First-principles data

| Formula | Space group | System | Method | Result |
|---|---|---|---|---|
| CSi$_7$Sn$_8$ | P1, #1 | Bi-for-Si substitution (Bi$_{Si}$) (site 7 of 7), 1 out of 14 | AM05 | DOS within ~0.4 eV of E$_F$ 0.208 states/eV per atom |
| M-GdNbO$_4$ | - | Zr-for-Nb substitution (Zr$_{Nb}$), 1 out of 4 | r2SCAN | net μ$_{spin}$ per cell 27 Bohr magnetons; maximum site-projected spin moment 6.743 Bohr magnetons |